An O atom (bonded to 2 Ga and 1 Zn; to 3 Ga without the defect; 3.90 Å from the defect) at interstitial H (charge +1; as a hydroxyl; nearest metals Zn at 2.5 Å, Ga at 2.6 Å, In at 2.6 Å, Ga at 2.8 Å and Ga at 2.8 Å) in amorphous 1:4:1 indium-gallium-zinc oxide was studied in r2SCAN meta-GGA (remark: such values missed their lab check; a learned potential made the glass; includes a lasting rearrangement of the glass), where its electric quadrupole coupling constant C_Q of the O-17 nucleus equals 4.98 MHz and its EFG asymmetry parameter η equals 0.49. Within HSE06-D3(BJ) on r²SCAN+rVV10 geometries, a bilayer of GaSe-type GaInSe2 (Se-Ga-In-Se from the bottom) midway between AbbA BccB and AbbA CaaC stacking (sites labeled bottom to top, uppercase for anions and lowercase for cations) (remark: not checked against measurements; sensitive to the layer spacing, which this method didn't relax) is found to have an energy difference ΔE from the AbbA BccB stacking order of 26.74 meV per unit cell. A Cl atom (bonded to In; one of 3 alike) of intact adsorbed InCl3 on (0001)-oriented crystalline SiO2 (α-quartz) with 9.7 geminal surface hydroxyls per nm² (surface coverage 0.70 nm⁻²) was studied in PBEsol ΔSCF on r²SCAN+rVV10 geometries (remark: not checked against measurements), where its Cl 2p3/2 core-level shift (CLS) from the line of Cl bound to In in gas-phase InCl3 equals -1.42 eV. An O atom (bonded to 4 In; to 3 In without the defect; 3.22 Å from the defect) at interstitial H (charge -1; as a hydroxyl; nearest metals In at 2.4 Å, In at 2.5 Å, In at 2.7 Å, In at 2.9 Å and Ga at 3.2 Å) in amorphous 10:1:1 indium-gallium-zinc oxide was studied in r2SCAN meta-GGA (remark: such values missed their lab check; a learned potential made the glass; it may ionize in a larger cell; metals trap two of the electrons, and in HSE06 such forms are almost never as stable as charge +1; includes a lasting rearrangement of the glass), where its electric quadrupole coupling constant C_Q of the O-17 nucleus equals -2.02 MHz and its EFG asymmetry parameter η equals 0.18. Mg_Hf in HfO2 (Pca2_1) (charge -1, spin 1/2, about C1 symmetry, nucleus: O with 3 Hf at 2.02 to 2.21 Å, 2.6 Å from the atom with the most spin) was studied in PBEsol on HSE06 geometries (remark: this charge is never the stable one; the electron may be partly the host's own), where its a_iso(¹⁷O) equals -8.60 MHz, its ¹⁷O anisotropic hfi parameter (A∥ − a)/2 equals -16.8 MHz, its e²qQ/h for ¹⁷O equals 1.79 MHz and its integrated spin magnetization in the atom's Voronoi volume equals 0.106 electrons. Within rev-vdW-DF2//r²SCAN+rVV10, the etch step (*Si)(*SiF)SiF2 + F2(g) → (*Si)SiF3 + *SiF2 (F2 breaking the Si-Si chain bond; once the site has reacted with 1 F2) on Si(110):F (1 F per top Si) (cell area 1.25 nm²) (remark: not checked against measurements; a ligand bridges two atoms, which the equation doesn't show; the molecule's second half may instead land elsewhere or escape) is found to have a reaction energy ΔEr (product relative to isolated reactants) of -6.69 eV. Within r²SCAN+rVV10 on rescaled r²SCAN geometries, one B atom captured by the Si monovacancy in Ni2Si (Pnma) (B coordinated by 9 Ni) (remark: not checked against measurements) is found to have a binding energy of interstitial boron to the vacancy excluding ZPE (positive for attraction) of 3.08 eV and a B–vacancy binding energy (relative to interstitial B, positive for attraction, with r2SCAN ZPE correction) of 3.13 eV. The reaction Si-Si + HCl → Si-Cl + H-Si of one molecule with one Si-Si bond in silicon-rich a-SiN:H ([H] = 13 at.%, cell composition Si52N56H16) (one representative reaction site, Si(a)–Si(b) = 2.41 Å, attacked Si(a) bonded to 1 H, 2 N, 1 Si, leaving Si(b) bonded to 3 N, 1 Si, ∠Si(a)–Si(b)–X = 107°, 110°, 111°) was studied in transition-state theory on r²SCAN+rVV10 (remark: not checked against measurements; the glass is a bond-switching model; other bonds change too; may be several orders of magnitude too high; no tunnelling or back reaction), where its log10 of the rate constant in s⁻¹ from the pre-reaction complex at 25 °C equals 1.8 and its log10(r/s⁻¹) for the per-bond rate r at 25 °C and an equilibrium gas pressure of 1 bar equals -33.1. A Ga atom (bonded to 4 O; 3.38 Å from the defect) at an O vacancy holding two H (charge +2; as one H on metal and a hydroxyl; the missing O was bonded to 2 Ga and 1 Zn; nearest metals Ga at 1.8 Å, Ga at 2.1 Å, Zn at 2.5 Å, Ga at 2.9 Å and Ga at 3.1 Å) in amorphous GaZnO_x (Ga/Zn = 5/1) was studied in LAK on r²SCAN geometries (remark: such values missed their lab check; a learned potential made the glass; the sign means little, as η is near 1), where its ⁷¹Ga quadrupole coupling constant (C_Q) equals -29.9 MHz. an orthorhombic (Pca2_1) Hf0.5Zr0.5O2(001) ferroelectric capacitor with Ti-terminated TiN(111) electrodes at zero bias (8 cation planes thick, ordered alloy, rock-salt TiN strained to fit the film, single domain, polarization counted from cubic fluorite, with Al in place of all the outermost cations and 1/2 O removed for each outermost cation at its top interface) was studied in r²SCAN+rVV10 (remark: not checked against measurements; an interface reacted; such voltages were far off in lab checks, mostly with the wrong sign), where its top-minus-bottom electron barrier asymmetry at D = 0, expressed as a voltage equals 0.49 V. S_O in beta-Ga2O3 (charge +2, at a 3-fold site of O, C1 symmetry, atom: the defect's S, with 1 O and 3 Ga as neighbours) was studied in r2SCAN meta-GGA, where its highest single-atom vibrational wavenumber with all other atoms frozen equals 454 cm-1, its Einstein-oscillator wavenumber ν̃_E for one atom vibrating along its second-stiffest axis in an otherwise rigid lattice equals 413 cm-1 and its ν̃_E (softest axis, all other atoms fixed) equals 297 cm-1. Within rev-vdW-DF2, the reaction Sc(Me-amd)3* → Sc(Me-amd)2* + Me-amd* on Al/Sc-terminated Al3Sc(111) precovered with 6.9 H per nm² (2.03 nm² cell, Me-amd: N,N'-dimethylacetamidinate) (remark: this method missed its lab check on clean surfaces' barriers; the layer rearranges into a higher form than its reference, and a lower one may exist; the search may have missed a lower arrangement of the layer) is found to have an activation barrier relative to the adsorbed reactant of 0.32 eV and an ETS − E(gas-phase reactant) of -1.67 eV.